## rhombohedral Li<sub>8</sub>TeO<sub>6</sub> (space group R-3, rhombohedral)
DFT (r2SCAN) results
crystal density: 3.34 g cm⁻³
energy relative to competing phases: 134 meV atom⁻¹
energy of cohesion: 3.92 eV atom⁻¹

## orthorhombic PbIn<sub>2</sub>S<sub>4</sub> (space group Pnma, orthorhombic)
DFT (r2SCAN) results
crystal density: 5.93 g cm⁻³
energy relative to competing phases: -4 meV atom⁻¹
energy of cohesion: 3.52 eV atom⁻¹
experiment: PbIn2S4 (monoclinic): density = 5.23 g/cm³ (calculated from X-ray cell)

## K2HfO3 (space group Cmc21)
r²SCAN+rVV10 results
crystal density: 4.87 g cm⁻³
energy relative to competing phases: 22 meV atom⁻¹
energy of cohesion: 5.60 eV atom⁻¹

## tetragonal LiRuAs (space group P4/nmm, tetragonal)
r²SCAN+rVV10 results
crystal density: 6.25 g cm⁻³
energy relative to competing phases: -41 meV atom⁻¹
energy of cohesion: 4.35 eV atom⁻¹
density of states at the Fermi level: 0.31 per eV per atom

## AgAuCd2 (space group Fm-3m)
DFT (r2SCAN) results
crystal density: 11.75 g cm⁻³
energy relative to competing phases: 1 meV atom⁻¹
energy of cohesion: 2.27 eV atom⁻¹
density of states at the Fermi level: 0.24 per eV per atom

## orthorhombic Sr<sub>2</sub>RhIr<sub>4</sub>B<sub>4</sub> (space group Fmmm, orthorhombic)
DFT (r2SCAN) results
crystal density: 11.37 g cm⁻³
energy relative to competing phases: 22 meV atom⁻¹
energy of cohesion: 6.28 eV atom⁻¹
density of states at the Fermi level: 0.39 per eV per atom

## tetragonal CeOsPN (space group P4/nmm, tetragonal)
DFT (r2SCAN) results
crystal density: 9.80 g cm⁻³
energy relative to competing phases: 297 meV atom⁻¹
energy of cohesion: 5.95 eV atom⁻¹
density of states at the Fermi level: 0.88 per eV per atom

## B1 calcium sulphide
r²SCAN+rVV10 results
crystal density: 2.62 g cm⁻³
energy relative to competing phases: -399 meV atom⁻¹
energy of cohesion: 5.13 eV atom⁻¹
experiment: density = 2.59 g/cm³ (oldhamite, calculated from X-ray cell), cohesive energy = 224.1 kcal/mol (experimental atomization energy per formula unit)